Relaxed structures from a DFT study of Cu on Ga's site in GaSb (F-43m)

They can include metastable forms, forms that only their symmetry keeps from distorting, and reference structures, such as a clean host or a free molecule. Many lattices were held, and may come from another functional. Learned potentials proposed many of the starting structures, and made any amorphous part.

A supercell with the defect (1 Cu, 107 Ga and 108 Sb atoms, charge -2), relaxed in r2SCAN:
216
Lattice="0.0002 0 -18.3959 18.3976 0 -0.0002 0 -18.3979 0" pbc="T T T"
Ga 3.067 -15.331 -18.391
Ga 9.199 -9.2 -18.391
Cu 15.337 -3.072 -18.388
Ga 12.297 -6.102 -18.337
Ga 18.368 -0.031 -18.337
Sb 1.535 -16.861 -16.866
Sb 7.67 -16.869 -16.863
Sb 13.803 -16.894 -16.866
Sb 4.601 -13.795 -16.863
Sb 10.736 -13.802 -16.864
Sb 16.862 -13.804 -16.867
Sb 1.528 -10.725 -16.864
Sb 7.662 -10.734 -16.863
Sb 13.8 -10.724 -16.866
Sb 4.593 -7.659 -16.865
Sb 10.728 -7.667 -16.866
Sb 16.857 -7.631 -16.871
Sb 1.499 -4.592 -16.87
Sb 7.67 -4.596 -16.866
Sb 13.865 -4.523 -16.939
Sb 16.788 -1.6 -16.939
Sb 4.591 -1.535 -16.866
Sb 10.761 -1.537 -16.866
Ga 15.27 -6.097 -15.365
Ga 12.296 -3.125 -15.36
Ga 18.363 -3.004 -15.365
Ga 15.391 -0.031 -15.36
Ga 3.062 -18.395 -15.327
Ga 0.002 -15.335 -15.328
Ga 6.136 -15.335 -15.333
Ga 12.281 -15.348 -15.344
Ga 3.062 -12.261 -15.334
Ga 9.202 -12.268 -15.332
Ga 15.331 -12.265 -15.335
Ga 6.128 -9.195 -15.334
Ga 12.263 -9.194 -15.328
Ga 18.38 -9.179 -15.348
Ga 3.046 -6.115 -15.348
Ga 9.202 -6.135 -15.328
Ga 6.132 -3.066 -15.335
Ga 9.216 -0.016 -15.344
Sb 4.601 -16.864 -13.797
Sb 10.737 -16.87 -13.803
Sb 16.862 -16.861 -13.795
Sb 1.532 -13.795 -13.798
Sb 7.667 -13.8 -13.798
Sb 13.798 -13.801 -13.801
Sb 4.596 -10.728 -13.799
Sb 10.731 -10.734 -13.798
Sb 16.863 -10.725 -13.803
Sb 1.524 -7.657 -13.806
Sb 7.662 -7.665 -13.798
Sb 13.8 -7.665 -13.798
Sb 4.592 -4.597 -13.803
Sb 10.728 -4.596 -13.795
Sb 16.857 -4.591 -13.832
Sb 1.533 -1.535 -13.797
Sb 7.669 -1.533 -13.801
Sb 13.801 -1.536 -13.828
Ga 0.003 -18.395 -12.269
Ga 3.065 -15.332 -12.265
Ga 9.205 -15.338 -12.269
Ga 15.336 -15.331 -12.263
Ga 6.132 -12.265 -12.267
Ga 12.267 -12.268 -12.266
Ga 18.394 -12.261 -12.268
Ga 3.058 -9.191 -12.272
Ga 9.199 -9.198 -12.265
Ga 15.324 -9.198 -12.265
Ga 6.128 -6.129 -12.268
Ga 12.263 -6.135 -12.269
Ga 18.38 -6.114 -12.284
Ga 3.065 -3.059 -12.265
Ga 9.198 -3.071 -12.263
Ga 15.331 -3.066 -12.289
Ga 6.136 -0.002 -12.266
Ga 12.281 -0.015 -12.28
Sb 1.533 -16.864 -10.73
Sb 7.668 -16.866 -10.733
Sb 13.799 -16.868 -10.735
Sb 4.599 -13.798 -10.732
Sb 10.733 -13.8 -10.732
Sb 16.865 -13.795 -10.73
Sb 1.531 -10.729 -10.734
Sb 7.665 -10.732 -10.731
Sb 13.797 -10.733 -10.73
Sb 4.596 -7.664 -10.735
Sb 10.732 -7.666 -10.729
Sb 16.862 -7.66 -10.738
Sb 1.528 -4.597 -10.738
Sb 7.662 -4.6 -10.729
Sb 13.8 -4.596 -10.739
Sb 4.601 -1.532 -10.729
Sb 10.736 -1.533 -10.735
Sb 16.861 -1.535 -10.739
Ga 6.133 -15.334 -9.197
Ga 12.268 -15.336 -9.199
Ga 18.395 -15.335 -9.195
Ga 3.064 -12.265 -9.198
Ga 9.202 -12.266 -9.197
Ga 15.33 -12.266 -9.197
Ga 6.132 -9.196 -9.199
Ga 12.267 -9.197 -9.195
Ga 18.394 -9.195 -9.202
Ga 3.062 -6.129 -9.202
Ga 9.202 -6.13 -9.195
Ga 15.331 -6.128 -9.199
Ga 6.133 -3.065 -9.197
Ga 12.27 -3.067 -9.197
Ga 18.393 -3.066 -9.199
Ga 3.064 -0.002 -9.195
Ga 9.203 -0.003 -9.199
Ga 15.332 -0.005 -9.197
Sb 4.599 -16.865 -7.662
Sb 10.735 -16.867 -7.665
Sb 16.864 -16.868 -7.661
Sb 1.532 -13.8 -7.663
Sb 7.667 -13.799 -7.665
Sb 13.799 -13.798 -7.666
Sb 4.599 -10.732 -7.666
Sb 10.734 -10.731 -7.663
Sb 16.864 -10.734 -7.668
Sb 1.532 -7.664 -7.669
Sb 7.667 -7.665 -7.664
Sb 13.798 -7.661 -7.663
Sb 4.601 -4.599 -7.669
Sb 10.736 -4.599 -7.661
Sb 16.862 -4.596 -7.66
Sb 1.529 -1.533 -7.662
Sb 7.666 -1.533 -7.665
Sb 13.801 -1.537 -7.658
Ga 3.061 -15.338 -6.126
Ga 9.202 -15.334 -6.129
Ga 15.326 -15.335 -6.129
Ga 6.133 -12.266 -6.13
Ga 12.268 -12.265 -6.127
Ga 18.395 -12.268 -6.129
Ga 3.065 -9.198 -6.132
Ga 9.205 -9.194 -6.126
Ga 15.337 -9.2 -6.132
Ga 0.002 -6.135 -6.128
Ga 6.135 -6.13 -6.129
Ga 12.281 -6.118 -6.115
Ga 3.067 -3.071 -6.132
Ga 9.202 -3.061 -6.129
Ga 15.333 -3.068 -6.106
Ga 6.132 -0.003 -6.127
Ga 12.266 -0.001 -6.123
Ga 18.383 -0.016 -6.115
Sb 1.528 -16.87 -4.594
Sb 7.666 -16.866 -4.598
Sb 13.805 -16.868 -4.596
Sb 4.599 -13.8 -4.598
Sb 10.734 -13.799 -4.597
Sb 16.864 -13.803 -4.596
Sb 1.532 -10.734 -4.6
Sb 7.668 -10.731 -4.598
Sb 13.799 -10.728 -4.596
Sb 4.601 -7.666 -4.6
Sb 10.737 -7.66 -4.594
Sb 16.861 -7.667 -4.603
Sb 1.535 -4.596 -4.602
Sb 7.669 -4.599 -4.596
Sb 13.803 -4.597 -4.57
Sb 4.596 -1.534 -4.596
Sb 10.735 -1.54 -4.596
Sb 16.862 -1.537 -4.57
Ga 6.132 -15.336 -3.063
Ga 12.266 -15.34 -3.065
Ga 18.383 -15.349 -3.051
Ga 3.064 -12.268 -3.064
Ga 9.203 -12.265 -3.063
Ga 15.332 -12.266 -3.061
Ga 0.002 -9.194 -3.068
Ga 6.135 -9.197 -3.064
Ga 12.281 -9.183 -3.05
Ga 3.062 -6.135 -3.068
Ga 9.216 -6.118 -3.05
Ga 6.134 -3.067 -3.061
Ga 3.05 -0.015 -3.05
Ga 9.208 -0.001 -3.065
Ga 15.391 -6.102 -3.034
Ga 18.367 -3.125 -3.034
Ga 12.303 -3.012 -3.028
Ga 15.277 -0.039 -3.027
Sb 4.595 -16.868 -1.533
Sb 10.735 -16.868 -1.526
Sb 16.862 -16.894 -1.529
Sb 1.529 -13.802 -1.533
Sb 7.665 -13.798 -1.532
Sb 13.802 -13.805 -1.53
Sb 4.601 -10.734 -1.534
Sb 10.735 -10.729 -1.533
Sb 16.861 -10.724 -1.532
Sb 1.532 -7.665 -1.532
Sb 7.668 -7.661 -1.534
Sb 13.801 -7.635 -1.531
Sb 4.591 -4.596 -1.531
Sb 10.761 -4.597 -1.529
Sb 16.787 -4.522 -1.465
Sb 13.879 -1.615 -1.451
Sb 1.502 -1.536 -1.53
Sb 7.673 -1.536 -1.53
Ga 18.362 -6.097 -0.062
Ga 12.303 -0.038 -0.054
Ga 15.333 -15.357 0.001
Ga 9.202 -15.335 -0.005
Ga 6.133 -12.266 -0.002
Ga 12.27 -12.266 0
Ga 18.393 -12.264 -0.001
Ga 3.065 -9.198 -0.007
Ga 15.331 -9.174 -0.001
Ga 6.132 -6.128 -0.001
Ga 3.042 -3.066 0
Ga 9.224 -3.068 0.001
Ga 6.134 -0.005 0
